## Al4Ga3P6As in R3m, +1.2% biaxial strain in the (0001) plane
HSE06 results
calculated minimum direct energy gap: 2.374 eV
elastic strain energy: 2.400 meV atom⁻¹
average in-plane stress (tensile positive): 2.128 GPa

## Cd6S5Te in R3, at 4.5 GPa
M06-SX results
calculated minimum direct energy gap: 2.135 eV

## C10H10F6IN2P in C2/m, -0.5% biaxial strain in the (100) plane
rVV10 results
calculated minimum direct energy gap: 3.413 eV

## C24H20O4 in P2_1/c, at 2 GPa
r2SCAN+D3(BJ) results
calculated minimum direct energy gap: 0.322 eV